Calculated properties

- •Si≡Si2O dangling-bond center close to the interface in HfO2/nitrided SiO2/Si(001), 0.4 Å into the Si from interface 4, the lower (001) face of Si against SiO2, total charge 0, reaction: Si• + H2 → Si-H + H: r²SCAN (remark: one path at one site in one model; the same calculation in HSE06 missed its lab check) reaction energy from separated reactants to separated products 1.01 eV
- amorphous indium gallium zinc oxide with an atomic ratio of In:Ga:Zn = 1:1:2, O atom (of those within 4 Å) whose 1s level changes most at an O vacancy holding one H (charge +1): HSE06 ΔSCF on r²SCAN geometries (remark: not checked against measurements; a learned potential made the glass; some sites include a lasting rearrangement of the glass) scatter (1σ) of the core-level O 1s binding-energy shift (over 24 sites) 0.52 eV
- second saddle point on the aqueous H2O2 oxidation pathway of the Si-Ge bond of Si(GeH3)(OH)F-GeH3, a cluster model of SiGe, 3 further explicit waters, etchant at 1 mol/L, multistep oxidation; at this point: Ge-O forms, Si-Ge breaks, O-O breaks and H transfer: ωB97M-V/SMD//B3LYP-D4 Si-Ge Wiberg bond order (bond to the leaving group) 0.66, intrinsic atomic orbital charge on the central Si 1.32 e, intrinsic atomic orbital charge on the leaving Ge 0.19 e
- amorphous In-Ga oxide (In:Ga = 1:2), In atom (with a share of the trapped electrons; neighbours O at 2.13, 2.15, 2.16 and 2.18 Å; nearest metal Ga at 2.55 Å; 2.09 Å from the defect) at an O vacancy (charge 0; the missing O was bonded to 2 In and 1 Ga; nearest metals Ga at 1.4 Å, In at 2.1 Å, In at 2.5 Å, Ga at 2.9 Å and Ga at 3.3 Å): HSE06 on r²SCAN geometries (remark: such values missed their lab check, which had only other elements; a learned potential made the glass; the sign means little, as η is near 1) quadrupole coupling C_Q of ¹¹⁵In -262 MHz, field-gradient asymmetry η 0.98
- a single B adatom on Ru(10-10): transition-state theory on r²SCAN+rVV10 with PBEsol's prefactor (remark: this method missed its lab check on barriers; the slab's magnetism may be an artefact) rate per path of hopping in the second easiest direction (25 °C) 3.9e-06 s⁻¹, rate per path of hopping in the second easiest direction (100 °C) 0.019 s⁻¹, rate per path of hopping in the second easiest direction (250 °C) 300 s⁻¹, rate per path of hopping in the second easiest direction (400 °C) 63000 s⁻¹
- In/Mo co-substituted anatase TiO2 with 2 In and 1 Mo on the Ti sublattice per 16 f.u., lowest arrangement found, stress-free, space group P-4m2, the ideal anatase cell's axes a ≤ b, single domain at 0 K and fixed strain: DFT-LDA (remark: the same calculation in r2SCAN+rVV10 missed its lab check; functionals disagree on whether it's polar) permittivity between fields of ±1 MV/cm (along b) 67.9, polarization induced by 1 MV/cm (along b) 5.93 μC/cm², energy density stored at 1 MV/cm (along b) 2.36 J/cm³
- Al(CH3)2Cl adsorbed on Al/Ir-terminated IrAl(110) precovered with 2.9 PF3 per nm², 1.02 nm² cell: optB88-vdW//rev-vdW-DF2 (remark: the same calculation in rev-vdW-DF2 missed its lab check on clean surfaces; a bond is so stretched that an adsorbate may be little more than its pieces; it may split as it lands) adsorption energy (negative if bound) -1.66 eV, change in adsorption energy from the clean surface (positive if weaker) 0.21 eV
- a-SiO2 with 4.1 surface OH sites per nm², band of the Si-O stretch of OH bonded to Si (mixed with the motion of the slab's own bonds; the lower in wavenumber of 2 such; 4 modes per cell) at the reacting site before the step O-H* + SiMe3(NMe2) → O-SiMe2(NMe2)* + CH4, 1.5 nm² cell: rev-vdW-DF2 (remark: not checked against measurements; one small patch, and a learned potential made the glass) infrared intensity (per cell, field normal to the surface) 250 km/mol
- bare Pt(111), ordered monolayer of the phosphonic acid C12H27O3P (R-PO(OH)2 → RPO3H* + ½ H2, R = dodecyl), 3.75 molecules per nm², 1 per cell: rev-vdW-DF2 (remark: not checked against measurements) reaction energy per molecule (from the uncoated surface and the gas, negative if favourable) -1.78 eV, reaction energy per area (from the uncoated surface and the gas, negative if favourable) -6.7 eV/nm², work function of the uncoated surface 5.99 eV
- the first transition state in the aqueous cleavage of the Ge-O bond of Ge(OGeH3)(OH)2-OGeH3 (a cluster model of GeO2) by acid hydrolysis with H3O⁺, 3 further explicit waters, etchant at 1 mol/L, associative path; at this point: Ge-O forms and H transfer: ωB97M-V/SMD//B3LYP-D4 Ge-O Wiberg bond order (bond to the leaving group) 0.58, intrinsic atomic orbital charge on the central Ge 1.73 e, intrinsic atomic orbital charge on the leaving O -0.83 e, Ge-O Wiberg bond order (forming bond) 0.22
- OH/H-terminated Si(100)-(2×1) (one of each per dimer, all OH on the same side of the dimer row), F atom (in C4F5; bonded to C; F-C 1.32 Å; one of 4 alike) of reacted hexafluorobutadiene (split into C4F5 (on Si) and F (on Si)), coverage 0.85 per nm²: r²SCAN ΔSCF on r²SCAN+rVV10 geometries (remark: not checked against measurements; the surface is metastable, as it has a lower form; other products may be lower) core-level F 1s binding-energy shift (relative to F bonded to C in gaseous C4F6, F-C 1.31 Å) -1.81 eV, initial-state part of the F 1s shift (relative to F bonded to C in gaseous C4F6, F-C 1.31 Å) -0.51 eV, final-state (screening) part of the F 1s shift (relative to F bonded to C in gaseous C4F6, F-C 1.31 Å) -1.30 eV
- metathesis reaction Ta(CH3)3Br2 + Al(CH3)3 → Ta(CH3)4Br + Al(CH3)2Br in the gas phase: CCSD(T)//ωB97X-D3(BJ) (remark: not checked against measurements) reaction enthalpy at 298 K 19.9 kJ/mol